Within DFT (LDA), a sheet of Si3H (-1% biaxial strain in its plane) is found to have an electron affinity (EA) of 3.87 eV.
Within HSE06@PBE, a nanosheet of ordered InSe<sub>0.75</sub>S<sub>0.25</sub> (+1% in-plane biaxial strain) (remark: doubtful) is found to have an electron affinity (EA) of 4.44 eV.
A nanosheet of ordered Sn<sub>0.5</sub>Ge<sub>0.5</sub>Se<sub>0.5</sub>Te<sub>0.5</sub> (uniaxially strained by -0.8% along a shortest lattice vector) was studied in rev-vdW-DF2 (remark: doubtful), where its electron affinity (EA) equals 3.55 eV.
Within rev-vdW-DF2, a nanosheet of ordered W<sub>0.5</sub>Mo<sub>0.5</sub>O<sub>3</sub> (remark: doubtful) is found to have an electron affinity (EA) of 7.24 eV.